Calculated properties

[DFT (LDA)] orthorhombic MgZrRh(001) surface in Pnma, #62, 8.2 Å film: density of electronic states g(E) within roughly 0.2 eV on either side of the Fermi level = 0.794 states/eV per atom
[hybrid DFT (HSE06)] tetragonal Hf2RuZn(110) surface in P4/mmm, #123, 13.6 Å film: density of electronic states g(E) within roughly 0.2 eV on either side of the Fermi level = 0.396 states/eV per atom
[DFT (PBEsol)] tetragonal Sr5Mg4Zn(101) surface in P4/mmm, #123, 4.0 Å film: density of electronic states g(E) within roughly 0.2 eV on either side of the Fermi level = 1.270 states/eV per atom
[DFT (r2SCAN)] orthorhombic CoIn2(100) surface in Fddd, #70, 5.2 Å film: density of electronic states g(E) within roughly 0.2 eV on either side of the Fermi level = 0.339 states/eV per atom, spin polarisation of the electronic states near the Fermi level = 20.52 %, largest local spin magnetic moment μ_spin = 1.711 Bohr magnetons
[hybrid DFT (HSE06)] PdIn2, (111) film, about 7 Å thick, with Al for the outermost In (remark: doubtful): density of electronic states g(E) within roughly 0.2 eV on either side of the Fermi level = 0.337 states/eV per atom
[DFT (PBEsol)] PdCd, (110)-cut slab, about 11 Å thick, with Ag for the outermost Cd (remark: doubtful): density of electronic states g(E) within roughly 0.2 eV on either side of the Fermi level = 0.328 states/eV per atom
[vdW-DF] HfAgZn, (100)-cut slab, about 8 Å thick (on the ordered crystal's own axes), with Au for the outermost Ag: density of electronic states g(E) within roughly 0.2 eV on either side of the Fermi level = 0.837 states/eV per atom
[DFT (r2SCAN)] orthorhombic MoRuAl4(010) surface in Cmmm, #65, 12.7 Å film: density of electronic states g(E) within roughly 0.2 eV on either side of the Fermi level = 0.586 states/eV per atom
[BEEF-vdW] monoclinic VSn3SSe7 in Cm, #8, atomically thin sheet, 2 layers: density of electronic states g(E) within roughly 0.2 eV on either side of the Fermi level = 0.299 states/eV per atom, spin polarisation of the electronic states near the Fermi level = 49.90 %, largest local spin magnetic moment μ_spin = 0.980 Bohr magnetons
[DFT (PBEsol)] monoclinic MgAg3ZnGa(100) surface in P21/m, #11, 14.8 Å film (remark: doubtful): density of electronic states g(E) within roughly 0.2 eV on either side of the Fermi level = 0.364 states/eV per atom
[DFT (PBEsol)] BaAg2GaGe, (100)-cut slab, about 9 Å thick (on the ordered crystal's own axes), with Zn for the outermost Ag (remark: doubtful): density of electronic states g(E) within roughly 0.2 eV on either side of the Fermi level = 0.548 states/eV per atom
[hybrid DFT (HSE06)] tetragonal BaCo2N2(101) surface in I4/mcm, #140, 10.0 Å film: density of electronic states g(E) within roughly 0.2 eV on either side of the Fermi level = 0.235 states/eV per atom
[DFT (PBEsol)] GaBi2 in I4/mmm, (100) surface, 9.3 Å film: density of electronic states g(E) within roughly 0.2 eV on either side of the Fermi level = 0.539 states/eV per atom
[DFT (PBEsol)] tetragonal Sc4SiTe3(100) surface in I4/mmm, #139, 11.4 Å film: density of electronic states g(E) within roughly 0.2 eV on either side of the Fermi level = 0.549 states/eV per atom
[r²SCAN+rVV10] tetragonal Ta8Co(110) surface in I4/mmm, #139, 6.8 Å film: density of electronic states g(E) within roughly 0.2 eV on either side of the Fermi level = 1.115 states/eV per atom
[hybrid DFT (HSE06)] Sc2GaSn3, (001)-cut slab, about 8 Å thick (on the ordered crystal's own axes), with Ge for the outermost Sn (remark: doubtful): density of electronic states g(E) within roughly 0.2 eV on either side of the Fermi level = 0.792 states/eV per atom
[HISS] YRhGe in Pnma, (110) surface, 9.1 Å film (remark: doubtful: the cells may differ in a second way, such as a distortion that only some of them made, so their differences needn't come from the stated change): density of electronic states g(E) within roughly 0.2 eV on either side of the Fermi level = 0.430 states/eV per atom
[optB88-vdW] monoclinic Sr3Cu2Ga7(100) surface in C2/m, #12, 4.6 Å film (remark: doubtful): density of electronic states g(E) within roughly 0.2 eV on either side of the Fermi level = 0.541 states/eV per atom
[DFT (LDA)] monoclinic Ta10W(001) surface in C2/m, #12, 18.5 Å film: density of electronic states g(E) within roughly 0.2 eV on either side of the Fermi level = 1.253 states/eV per atom
[DFT (r2SCAN)] orthorhombic FeIr3Zn2(010) surface in Cmmm, #65, 12.7 Å film: density of electronic states g(E) within roughly 0.2 eV on either side of the Fermi level = 0.606 states/eV per atom, spin polarisation of the electronic states near the Fermi level = -7.77 %, largest local spin magnetic moment μ_spin = 3.393 Bohr magnetons
[r²SCAN+SOC] rhombohedral SrAu2Cu(10-10) surface in R-3m, #166, 5.1 Å film (remark: doubtful): density of electronic states g(E) within roughly 0.2 eV on either side of the Fermi level = 0.380 states/eV per atom
[DFT (PBEsol)] orthorhombic Hf2CuSi4(001) surface in Cmcm, #63, 9.1 Å film: density of electronic states g(E) within roughly 0.2 eV on either side of the Fermi level = 0.449 states/eV per atom
[hybrid DFT (HSE06)] TaMn, (110)-cut slab, about 13 Å thick, with Fe for the outermost Mn: density of electronic states g(E) within roughly 0.2 eV on either side of the Fermi level = 0.351 states/eV per atom
[GAM] cubic PdNiZnIn(110) surface in F-43m, #216, 10.9 Å film: density of electronic states g(E) within roughly 0.2 eV on either side of the Fermi level = 0.539 states/eV per atom